Simulation summary

ScAg5As (P4/mmm) by MACE-MPA-0 (machine-learned potential) => polycrystalline shear modulus in the Voigt-Reuss-Hill approximation 17.77 GPa, E_VRH 49.10 GPa, single-crystal elastic constant C11 83.00 GPa, single-crystal elastic constant C12 58.97 GPa, single-crystal elastic constant C13 63.03 GPa, single-crystal elastic constant C33 88.20 GPa